DFT results

gas-phase dissociation HfCl3(SMe) → HfCl3 + SMe by r2SCAN-D4//ωB97X-D3(BJ) (remark: not checked against measurements) -> bond dissociation energy at 0 K 3.81 eV
reaction ScF2(g) → ScF(g) + F(g) by PBE0-D3(BJ)//ωB97X-D3(BJ) (remark: not checked against measurements) -> bond dissociation energy at 0 K 6.44 eV